Calculated properties

Compound	Space group	Functional	Remark	Computed band-gap energy [eV]	experiment
Lu2CdO4	No. 227	HSE06	-	3.83	-
fcc praseodymium	No. 225	r2SCAN	4f levels left out	0.00	Pr (phase not stated): band gap 0 eV (metallic, no gap)
CsLuI2Cl2	No. 13	HSE06	-	4.68	-
ordered GeTe0.25Se0.75	No. 166	HSE06	-	0.23	-
Na3AlP2	No. 72	HSE06	-	2.17	-
K4Sb2S7	No. 42	HSE06	-	2.73	-
Ba2NBr	No. 166	HSE06	-	1.96	-
BaMoS4	No. 88	r2SCAN	-	1.31	-
GdH2Br	No. 166	r2SCAN+rVV10	-	1.88	GdH2Br (phase not stated): band gap 2.66 eV
MgHfNi2P2	No. 11	r2SCAN	-	0.00	-
Na2CdO2	Pbcn	HSE06	-	2.36	-
Sr2MnSnO6	No. 148	HSE06	-	2.62	-
chalcopyrite CuBSe2	No. 122	HSE06	-	2.39	-
CuFeO(PO4)	No. 15	r2SCAN	-	1.24	-
alpha-BBO	-	DD-r2SCANH with spin-orbit coupling	-	8.31	BaB2O4 (β, R3c): band gap 6.24 eV (single crystal, 298 K, indirect, optical absorption edge)
Ba5Co5O14	C2	r2SCAN+U	-	1.23	-